According to HSE06 on r2SCAN geometries, an O atom (bonded to 3 In at 2.09 to 2.21 Å) in amorphous In-Ga-O with In:Ga = 3:1 (sample 3, generated by quenching, no defect introduced) (remark: such values missed their lab check; a learned potential made the glass) has a NQCC C_Q for ¹⁷O of 5.11 MHz.
According to HSE06 on r2SCAN geometries, an O atom (bonded to 2 In and 3 Zn; to 2 In and 2 Zn without the defect; 2.66 Å from the defect) at an O vacancy holding one H (charge -1; as H on metal; the missing O was bonded to 1 In, 1 Ga and 2 Zn; nearest metals Zn at 1.6 Å, Zn at 1.9 Å, Ga at 2.2 Å, In at 2.6 Å and Ga at 3.0 Å) in a-InGaZnO₄ obtained at a quenching rate of 3 K ps⁻¹ (remark: such values missed their lab check; a learned potential made the glass; metals trap two of the electrons, and in HSE06 such forms are almost never as stable as charge +1; the sign means little, as η is near 1) has a NQCC C_Q for ¹⁷O of 1.61 MHz.
At the r²SCAN level, an O atom (bonded to 1 In and 3 Zn at 1.97 to 2.20 Å) in amorphous In-Zn oxide (In:Zn = 1:2) (defect-free, quenched sample 1) (remark: such values missed their lab check; a learned potential made the glass) shows a NQCC C_Q for ¹⁷O of -1.89 MHz and a η (EFG) of 0.53.